{"formula": "STe5Zr3", "sg": "P3m1, No. 156", "xc": "PBE+D3(BJ)", "cell length a [Å]": 3.834, "c [Å]": 19.32, "density [g/cm3]": 6.372, "⟨dNN⟩ [Å]": 2.814, "minimum first-shell distance around S [Å]": 2.560, "distance from S to its farthest first-shell neighbor [Å]": 2.560}
{"formula": "CGeSi3", "sg": "Cm, No. 8", "case": "+2% equibiaxial strain in (001)", "xc": "GGA-PBEsol", "cell length a [Å]": 18.95, "lattice parameter b [Å]": 3.618, "c [Å]": 5.027, "density [g/cm3]": 3.387, "⟨dNN⟩ [Å]": 2.081, "minimum first-shell distance around Si [Å]": 1.906}